Computed values

* ZrSiSe4 [P63/mmc]: r2SCAN+rVV10 net magnetization 0.00 μ_B/atom
* HfMoCo4ZnAl [P4/mmm]: r2SCAN net magnetization 0.00 μ_B/atom